DFT results

Compound & Symmetry & Case & Method & Remark & Result \\
\hline
Zn$_2$CdO$_3$ & Cc, No. 9 & neutral point defect H$_{\mathrm{i}}$, supercell of 36 atoms & DFT-r2SCAN & - & largest displacement of a host atom 0.520 Å \\
AgAuSc & - & (110) thin film, around 7 angstroms thick, outermost silver swapped out for cadmium & GAM & - & E$_{vac}$ − E$_F$ 4.11 eV \\
Rb4CuSi2O7 & P-1 & neutral O vacancy (site 4 of 4), 28-atom cell & DFT-PBEsol & doubtful: the moment doesn't fit the electron count, so bands are partly filled on this k-mesh & net magnetic moment of the simulation cell (spin only) 1.34 μ_B; largest local spin magnetic moment μ$_{spin}$ 0.408 μ_B \\
AgBS$_2$ & P2$_1$, No. 4 & - & DFT-PBEsol & - & formation energy -0.23 eV per atom \\
BiCuYb (10-10) & P6$_3$mc, No. 186 & 15.9 Å thick film & r2SCAN+D4 & - & E$_{vac}$ − E$_F$ 4.09 eV \\
La3Pd2NiSn3 & P-62m & - & DFT-PBEsol & - & B$_0$ 92 GPa \\
Ag$_3$LiBr$_4$ & I-42m, No. 121 & point defect Cd$_{\mathrm{Li}}$, on 1 of 4 sublattice sites & DFT-r2SCAN & - & lattice parameter a 6.177 Å; lattice constant c 12.39 Å; average distance from the dopant site to its 4 nearest neighbors 2.767 Å; ΔV$_{atom}$/V$_{atom}$ 2.438 % \\
Al$_3$CuNb$_2$ & P6$_3$/mmc, No. 194 & - & DFT-PBEsol & - & average volume per atom 14.9 Å^3/atom \\